Computed values

hexagonal WO<sub>3</sub> (P6/mmm, no. 191), neutral V<sub>W</sub>, 24-atom cell, W-rich growth conditions; DFT (LDA) (remark: doubtful: it includes the strain energy of another functional's geometry); E<sub>f</sub>: 16.64 eV
TiTa (Cmmm, no. 65); DFT-PBEsol; unit cell dimension a: 3.225 angstrom; b: 4.576 angstrom; cell length c: 4.608 angstrom; crystal density: 11.18 g/cc; average distance from each atom to its closest neighbor: 2.799 angstrom; shortest interatomic distance d<sub>min</sub>: 2.799 angstrom
Pb<sub>2</sub>Bi<sub>2</sub>Te<sub>5</sub> (Cm, no. 8), (010) face, 9.5 Å slab; DFT-PBE; CBM depth below vacuum: 4.17 eV
GeSi<sub>2</sub>O<sub>6</sub> (C2, no. 5), Al<sub>Si</sub>, 1 of 8 replaced; DFT (r2SCAN); cell spin magnetic moment: 1 μ_B; largest atomic spin magnetic moment: 0.206 μ_B
KFe<sub>2</sub>As<sub>2</sub> (I4/mmm, no. 139), (101) face, 7.1 Å slab; PET-OMat-S (machine-learned potential); E<sub>surf</sub>: 0.80 J/m2
RbBi2 (I41/amd); DFT-PBEsol; theoretical E<sub>gap</sub>: 0.00 eV [measured: RbBi2 (Fd-3m): band gap = 0 eV (a metal, no gap)]
CsKTe3 (Cmc21), (110) surface, 13.9 Å film; DFT-PBE; theoretical direct band gap: 0.674 eV
LaYO<sub>3</sub> (C2/m, no. 12), (001) face, 17.2 Å slab; hybrid DFT (HSE06); theoretical direct band gap: 4.795 eV
TiNb (I4<sub>1</sub>/amd, no. 141), (110) face, 6.8 Å slab; DFT-PBE; work function: 3.97 eV
rock-salt HfN (Fm-3m), (001) surface, 9.1 Å film; DFT-PBEsol; work function: 2.26 eV [measured: HfN (Fm-3m): work function = 3.7 eV]
FeSb3 (Im-3), Ag substituting for Fe, 1 in 8; DFT-PBEsol; substitutional energy: 0.20 eV
CoAl<sub>2</sub> (P-3m1, no. 164), (11-20) face, 4.1 Å slab; BLYP; electronic DOS in a window of about ±0.2 eV centered on the Fermi energy: 0.958 states/eV per atom; near-E<sub>F</sub> spin polarization: -44.53 %; largest atomic spin magnetic moment: 1.401 μ_B